Crystal & Case & Method & Remark & E$_{TS}$ (vs. free gas + empty glass) [eV] \\
\hline
normal-density amorphous SiO$_2$ generated by bond switching & reaction Si-O + NH3 → Si-NH2 + H-O of one molecule with one Si-O bond, search over bonds of this kind, lowest result & r2SCAN+rVV10 & barely checked against measurements; the glass is a bond-switching model; probably about 0.2 eV too low, to judge by coupled cluster on molecules & 0.49 \\